Simulation summary

We ran hybrid DFT (HSE06) on Ga₂GeSe (No. 122) (external pressure of 2 GPa) and found that its calculated minimum direct band gap is 1.320 eV.